crystal & space group & system & theory & remark & result \\
\hline
α-cristobalite SiO2(101) with 4.9 Si-CH3 per nm² & - & O atom (in O2; bonded to O, and to Si of the surface) of reacted O2 (turned into CH3O2 (with CH3 from the slab, on Si)), coverage 0.61 per nm² & HSE06 ΔSCF on r2SCAN+rVV10 geometries & its lab check passed, but had no case like this; other products may be lower & O 1s XPS peak position on a binding-energy scale zeroed at the adsorbate-free surface's vacuum level and calibrated with one measured line 538.01 eV; binding energy offset of the oxygen 1s photoemission peak from the substrate's own peak 1.26 eV \\
SiH3I on the Si-terminated PtSi(011) surface (axes b < a < c) & - & - & rev-vdW-DF2 & - & smallest bond length between I of the adsorbate and Si of the surface 2.98 Å; maximum Si–H bond distance in the adsorbate 1.49 Å; d_Si–I of the adsorbed species 2.52 Å \\
the reaction HN(CH3)2* → N(CH3)2* + H* on Si-terminated TiSi(210) (axes b < c < a) & - & - & rev-vdW-DF2 & this method missed its lab check & intrinsic activation energy of the surface step, from the adsorbed reactant 1.12 eV; ETS − E(gas-phase reactant) -0.30 eV \\
wurtzite GaN & P63mc & substitutional rhodium impurity at the gallium site (Rh(Ga)), charge +2 & PBEsol & from a small supercell, whose images affect the defect strongly & separation between the rhodium atom and each of its 3 nearest nitrogen atoms 1.92 Å; radial force constant kr between Rh and each of its 3 nearest N neighbours 10.8 eV/Å²; d(Rh–N) for the 4th nearest N atom 1.95 Å; Rh–N stretching force constant for the 4th nearest N atom 10.0 eV/Å² \\
clean (0001) facet of Ru & - & reaction MoO2Br2 → MoO2Br* + Br*, 1.01 nm² cell, gas at 10 Pa & transition-state theory on optB88-vdW//r2SCAN+rVV10 & r2SCAN+rVV10 missed its lab check on sticking probabilities; an upper limit; no saddle was found & log10 of the reactive sticking probability at 250 °C 0.0 \\
ZnInGaO4 & R3m & vacancy on Zn's site, ordered model, charge -2, no free-carrier scattering, averaged over directions & PBEsol (partly with r2SCAN force constants) + T-matrix and Boltzmann transport & the same calculation in r2SCAN missed its lab check on dopants that give free carriers; the defect's scattering is probably a little low; the real, disordered material conducts heat much less well; a lower structure may have been missed; this charge state may not be the stable one & kL (300 K, defect conc. 1e17 cm⁻³) 23.2 W/mK; lattice thermal conductivity at room temperature for a defect concentration of 1 × 10¹⁸ cm⁻³ 23.1 W/mK; κL at room temperature with 1 × 10¹⁹ defects/cm³ 22.2 W/mK; phonon thermal conductivity at room temperature and a defect density of 1 × 10²⁰ cm⁻³ 17.4 W/mK; lattice thermal conductivity at room temperature for a defect concentration of 1 × 10²¹ cm⁻³ 8.95 W/mK \\
Mo & Im-3m & self-supporting film (orientation (110), thickness 0.45 nm), 2 atomic layers, 300 K, current along [1-1-1] & r2SCAN & not checked against measurements & G_ball/W (ΔEF = -0.2 eV) 9.99 G₀/nm; G_ball/W (ΔEF = -0.1 eV) 10.0 G₀/nm; G_ball/W (ΔEF = +0.1 eV) 10.1 G₀/nm; G_ball/W (ΔEF = +0.2 eV) 10.4 G₀/nm \\
reaction Co(Me-amd)* + H* → Co* + HMe-amd* on Si-terminated CoSi2(111) & - & HMe-amd: N,N'-dimethylacetamidine, Me-amd: N,N'-dimethylacetamidinate & r2SCAN+rVV10//rev-vdW-DF2 & this method puts whole depositions too far uphill & ΔE_rxn (species adsorbed separately) 0.51 eV \\